Q: What does LDA give for an isolated sheet of Hf2N2IBr (remark: doubtful)?
A: The electron affinity χ is 4.61 eV.